Calculated properties

r2SCAN+rVV10 in VASP gives iPrOH adsorbed on bare Ge(100), with buckled dimers (p(2×2)) (0.78 intact molecules per nm²) (remark: this method missed its lab check) an adsorption energy (negative if bound) of -1.07 eV.
rev-vdW-DF2//r2SCAN+rVV10 predicts that SiH3 adsorbed on the clean α-Al2O3(0001) surface (0.73 intact molecules per nm²) (remark: not checked against measurements; at best metastable, as a reacted form is lower in r2SCAN+rVV10) has an adsorption energy (negative if bound) of -0.96 eV.
rev-vdW-DF2//r2SCAN+rVV10 predicts that benzaldehyde adsorbed on hydroxylated anatase TiO2(001), with 4.7 terminal OH per nm² (coverage 0.78 per nm², intact) (remark: not checked against measurements; the real surface's reconstruction is left out) has an adsorption energy (negative if bound) of -0.85 eV.
r2SCAN+rVV10 gives AlMe2Cl adsorbed on amorphous Si3N4 with 4.3 F and 4.3 NH per nm² (coverage 0.86 per nm², intact) (remark: not checked against measurements; one small patch, and a learned potential made the glass; counts from the monomer, though the vapour can be largely dimers; the surface is metastable, as it has a lower form) an adsorption energy (negative if bound) of -1.32 eV.
ωB97M-V//r2SCAN+rVV10 gives tBuOH adsorbed on amorphous HfO2 with 6.7 OH per nm² (0.84 intact molecules per nm²) (remark: not checked against measurements; one small patch, and a learned potential made the glass) an adsorption energy (negative if bound) of -1.31 eV.
ωB97M-V//r2SCAN+rVV10 gives pyridine adsorbed on a free monolayer of MoS2, with one top S in 16 missing (0.72 intact molecules per nm²) (remark: not checked against measurements) an adsorption energy (negative if bound) of -0.57 eV.
HSE06-D3//r2SCAN+rVV10 predicts that H2O adsorbed on hydroxylated wurtzite ZnO(10-10), with 3.0 terminal OH, 3.0 bridging OH and 3.0 H2O per nm² (0.75 intact molecules per nm²) (remark: not checked against measurements) has an adsorption energy (negative if bound) of -0.62 eV.
ωB97M-V//r2SCAN+rVV10 gives In(NMe2)3 adsorbed on bare β-Ga2O3(010) (coverage 0.73 per nm², intact) (remark: not checked against measurements; counts from the monomer, though the vapour can be largely dimers; the surface is metastable, as it has a lower form) an adsorption energy (negative if bound) of -6.03 eV.
r2SCAN+rVV10//rev-vdW-DF2 predicts that Al(N(CH3)2)2(EtCp) adsorbed on Al/Ni-terminated NiAl(110) (remark: the same calculation in rev-vdW-DF2 missed its lab check) has an adsorption energy (negative if bound) of -2.76 eV and a formation energy (against Al(s), CH4(g), NH3(g) and H2(g)) of 8.95 eV.
r2SCAN+rVV10//rev-vdW-DF2 predicts that Ru(acac)2(CO)2 adsorbed on Ru(0001) precovered with 12.6 Si per nm² (1.59 nm² cell, acac: acetylacetonate) (remark: the same calculation in rev-vdW-DF2 missed its lab check on clean surfaces; the surface itself rearranges; an adsorbed state may be short-lived; the layer has a lower arrangement that the search missed; the search may have missed a lower arrangement of the layer) has an adsorption energy (negative if bound) of -0.83 eV.
rev-vdW-DF2//r2SCAN+rVV10 predicts that AlMe3 adsorbed on 4H-SiC(0001), with one H on each top Si atom (1.02 intact molecules per nm²) (remark: not checked against measurements; counts from the monomer, though the vapour can be largely dimers) has an adsorption energy (negative if bound) of -0.36 eV.
ωB97M-V//r2SCAN+rVV10 gives freestanding monolayer h-BN with adsorbed OH (0.74 intact molecules per nm²) (remark: not checked against measurements) an adsorption energy (negative if bound) of -0.11 eV.
optB88-vdW//rev-vdW-DF2 predicts that Al(acac)(CH3)2/Ni(111) (acac: acetylacetonate) (remark: the same calculation in rev-vdW-DF2 missed its lab check; some starts fell apart, so it may be short-lived) has an adsorption energy (negative if bound) of -1.36 eV and a formation energy (against Al(s), CH4(g), H2O(g) and H2(g)) of 2.95 eV.
ωB97M-V//r2SCAN+rVV10 predicts that B2H6 adsorbed on hydroxylated α-quartz SiO2(0001) with 9.7 geminal OH groups per nm² (0.70 intact molecules per nm²) (remark: the same calculation in r2SCAN+rVV10 missed its lab check) has an adsorption energy (negative if bound) of -0.26 eV.
ωB97M-V//r2SCAN+rVV10 predicts that MoOCl4 adsorbed on H-terminated Si(100)-(2×1) with one H per dimer atom (0.85 intact molecules per nm²) (remark: not checked against measurements; partly dissociated, with a bond stretched by over 18%; at best metastable, as a reacted form is lower in r2SCAN+rVV10; a bond of the surface opens) has an adsorption energy (negative if bound) of -2.15 eV.
r2SCAN+rVV10//rev-vdW-DF2 gives cyclo[CH(SiH3)CHCHCHCH](ads) on CoSi2(111), Si-terminated (remark: the same calculation in rev-vdW-DF2 missed its lab check) an adsorption energy (negative if bound) of -0.96 eV and a formation energy (against SiH4(g), CH4(g) and H2(g)) of 5.81 eV.
optB88-vdW//rev-vdW-DF2 gives ScCp2Cl adsorbed on Sc/Si-terminated ScSi(010) (axes c < a < b) (remark: the same calculation in rev-vdW-DF2 missed its lab check) an adsorption energy (negative if bound) of -2.58 eV and a formation energy (against Sc(s), CH4(g), HCl(g) and H2(g)) of 4.89 eV.
r2SCAN+rVV10 gives CF3 over Ir(111) partly covered by a (2×2) O adlayer of one-quarter monolayer in fcc threefold hollows (0.98 intact molecules per nm²) (remark: not checked against measurements; a bond of the surface opens) an adsorption energy (negative if bound) of -2.56 eV.
r2SCAN+rVV10 predicts that ZrCl4 on free-standing graphene (0.77 intact molecules per nm²) (remark: not checked against measurements) has an adsorption energy (negative if bound) of -0.43 eV.
RPBE//rev-vdW-DF2 gives the Si2Cl6–NiSi(010) adsorption system (nickel/silicon surface termination, Miller indices in the b < a < c setting) (remark: the same calculation in rev-vdW-DF2 missed its lab check) an adsorption energy (negative if bound) of 0.53 eV and a formation energy (against HCl(g), SiH4(g) and H2(g)) of -3.48 eV.
rev-vdW-DF2 gives MgCp2 adsorbed on bare TiN(100) (0.86 intact molecules per nm²) (remark: the same calculation in r2SCAN+rVV10 missed its lab check; the program warned about an electronic state) an adsorption energy (negative if bound) of -0.68 eV.
ωB97M-V//r2SCAN+rVV10 predicts that ZnEt2 adsorbed on hydroxylated bixbyite Y2O3(111), with 3.1 bridging OH per nm² (0.52 intact molecules per nm²) (remark: not checked against measurements) has an adsorption energy (negative if bound) of -1.44 eV.
r2SCAN+rVV10//rev-vdW-DF2 predicts that BH2OH adsorbed on Mo(110) (remark: the same calculation in rev-vdW-DF2 missed its lab check) has an adsorption energy (negative if bound) of -2.42 eV and a formation energy (against BH3(g), H2O(g) and H2(g)) of -3.84 eV.
RPBE//rev-vdW-DF2 gives SiCl3N(C(CH3)(NCH(CH3)2))(CH(CH3)2) on Si-terminated NiSi2(111) (remark: the same calculation in rev-vdW-DF2 missed its lab check; a lower, chelated state may have been missed) an adsorption energy (negative if bound) of 0.92 eV and a formation energy (against CH4(g), NH3(g), SiH4(g), HCl(g) and H2(g)) of 7.05 eV.